{"compound": "Cd4MgSe5", "space_group": "I-4", "method": "r²SCAN+rVV10", "Mg RMS displacement per axis at 298 K [Å]": 0.132, "Cd RMS displacement per axis at 298 K [Å]": 0.145, "Se RMS displacement per axis at 298 K [Å]": 0.126}
{"compound": "ZnAg2Ba2O2Se2", "space_group": "Cmce", "method": "HSE06 + SOC", "intrinsic conductivity normalised by the relaxation time τ at 900 K [×10¹⁸ per Ω m s]": 3.1e-05}
{"compound": "Lu2O4", "space_group": "C2/m", "method": "GW (G0W0@r²SCAN)", "calculated band gap [eV]": 6.57}
{"compound": "EuGeS3", "space_group": "P-1", "method": "r²SCAN+U", "Weiss constant θ [K]": 2.2}
{"compound": "Ir2BaSi2", "space_group": "Fddd", "method": "r2SCAN", "Vzz(Ir) [×10²¹ V/m²]": -13.5, "quadrupole asymmetry parameter for iridium": 0.80}
{"compound": "beta-TaON", "space_group": "P21/c", "system": "N on O's site, in the growth that favours it most", "method": "r²SCAN with HSE06 band edges", "remark": "further charges may be stable", "defect formation energy of the +2 charge state for EF at the valence band edge [eV]": 0.27}
{"compound": "B2 ZrCo", "space_group": "Pm-3m", "method": "r2SCAN", "N_4d(EF) of Zr in states/(eV·Zr atom)": 0.66}
{"compound": "Mo2FeLiO8", "space_group": "P-1", "method": "r²SCAN + SOC", "magnetocrystalline anisotropy energy per unit volume [MJ/m³]": 0.053, "magnetic anisotropy energy (MAE) [meV per magnetic atom]": 0.053}
{"compound": "IrCdAsO6", "space_group": "P-31c", "method": "r2SCAN", "Vzz(Ir) [×10²¹ V/m²]": -6.18, "quadrupole asymmetry parameter for iridium": 0.00, "magnitude of the Ir quadrupole coupling constant [MHz]": 122, "highest-frequency Ir NQR line [MHz]": 61.0}
{"compound": "rutile SnO2", "space_group": "P42/mnm", "system": "Sn-site K, in the growth that favours it most", "method": "r²SCAN with HSE06 band edges", "remark": "further charges may be stable", "defect formation energy of the -2 charge state for EF at the valence band edge [eV]": 11.31, "defect formation energy of the -3 charge state for EF at the valence band edge [eV]": 13.49}
{"compound": "MnSe2O8", "space_group": "C2/m", "system": "at 300 K", "method": "r²SCAN+rVV10", "percent of heat-carrying phonon scattering due to four-phonon processes": 18, "100 × κC/(κP + κC)": 6}
{"compound": "CuPdRhMn", "space_group": "Pma2", "method": "r²SCAN + SOC", "Mn orbital magnetic moment (spin quantization axis along b) [μB]": 0.019, "Rh orbital magnetic moment (spin quantization axis along b) [μB]": -0.006, "Pd orbital magnetic moment (spin quantization axis along b) [μB]": 0.001, "mL(Mn) with spins along the a direction [μB]": 0.020, "mL(Rh) with spins along the a direction [μB]": 0.012, "mL(Pd) with spins along the a direction [μB]": 0.003}
{"compound": "InSb2Se", "space_group": "C2/m", "method": "r²SCAN + SOC", "remark": "The undoped crystal's own electrons and holes change the coefficient by 10 μV/K or more up to 10¹⁹ per cm³ at 300 K, up to 10²⁰ at 600 K and up to 10²⁰ at 900 K, and the second set's often at heavier doping and lower temperature too. Those values hang on the overlap, and on giving electrons and holes the same relaxation time. r2SCAN can close a real gap. HSE06 gives these bands a gap of 0.17 eV", "Seebeck coefficient at zero doping and 600 K with 1/τ(E) ∝ DOS(E) [μV/K]": -4}
{"compound": "RhHgTlF6", "space_group": "P312", "method": "r2SCAN", "Vzz(Hg) [×10²¹ V/m²]": 16.3, "quadrupole asymmetry parameter for mercury": 0.00, "magnitude of the Hg quadrupole coupling constant [MHz]": 152, "highest-frequency Hg NQR line [MHz]": 76.1}
{"compound": "Fm-3m LaSb(100) on Pbcn BiVO4(010)", "method": "r²SCAN+rVV10 with HSE06 band edges", "remark": "this method failed a lab check: a barrier's change between two metals on one substrate", "Schottky barrier to the conduction band [eV]": 0.18}
{"compound": "SiC", "space_group": "F-43m", "system": "N migration by the vacancy mechanism, 3C, on Si's site, paired with a vacancy of Si, charge -1, unpaired electrons: 2", "method": "HSE06", "migration energy (Em) for three-dimensional transport [eV]": 6.09, "energy of the highest saddle point for an impurity jump [eV]": 6.09}